DFT results

RPBE on rescaled r2SCAN geometries gives an unsupported (111) film with a thickness of 1.19 nm, made of Ag (space group Fm3̄m, #225) (5-layer slab) (remark: this method missed its lab check on elements' work functions) a work function of 4.28 eV. ωB97X-D3(BJ) predicts that gaseous Si(CH3)3(OC(CH3)(CHC(CH3)(O))) has a dipole moment of 4.16 D. LC-ωPBE-D3(BJ)/SMD//B3LYP-D4 gives the aqueous SiCl₃-Cl + H2O reaction (Si–Cl cleavage assisted by HF) (3 added explicit waters, c(etchant) = 1 mol/L, along the associative path) (remark: this method missed its lab check) a Gibbs energy barrier at 25 °C (largest rise from the reactants or any minimum reached first) of 60.3 kJ/mol and a log10 of the Eyring rate per bond in s⁻¹ (25 °C, 1 mol/L of etchant) of 2.2. PBEsol on HSE06 geometries gives Ta on Si's site in diamond cubic Si (space group Fd-3m) (charge 0, spin 1/2, about D2d symmetry, nucleus: Si with 3 Si at 2.35 Å and 1 Ta at 2.51 Å, 2.51 Å from the atom with the most spin, mean of 4 alike) a net spin on the atom (in its Voronoi cell) of 0.029 electrons.